DFT results

## Ba2La2ZnW2O12 (R-3), Ta_W, 1-in-4 replacement
r²SCAN results
unit-cell parameter a: 5.705 Å
c: 27.51 Å
average distance from the dopant site to its 6 nearest neighbors: 1.992 Å
atomic volume change ΔΩ/Ω_0: 0.433 %

## CsKAs2P (Fmmm), S_As, 1-in-12 replacement
r²SCAN results
unit-cell parameter a: 8.692 Å
b-axis length: 9.927 Å
c: 16.25 Å
average distance from the dopant site to its 2 nearest neighbors: 2.259 Å
atomic volume change ΔΩ/Ω_0: 0.009 %

## Ti3Si (Cmcm)
r²SCAN results
remark: doubtful: the cell's symmetry or starting geometry may have kept it from a lower structure
unit-cell parameter a: 5.759 Å
b-axis length: 9.546 Å
c: 4.496 Å

## Ga7P6As (Cm), Sb substituting for P (site 1 of 6), 1 in 12
r²SCAN results
unit-cell parameter a: 12.96 Å
b-axis length: 3.912 Å
c: 11.72 Å
average distance from the dopant site to its 4 nearest neighbors: 2.570 Å
atomic volume change ΔΩ/Ω_0: 2.592 %